[r2SCAN] Ca3Pd (Pnma): bare intraband plasma frequency ħω_p = 2.72 eV, lowest of the three principal unscreened plasma energies = 2.40 eV, lowest plasmon excitation energy = 9.33 eV, −ε_1/ε_2 at 633 nm = 1.3, total solar absorptance of an opaque surface = 32 %, fraction of daylight transmitted by a 10-nm-thick film = 55 %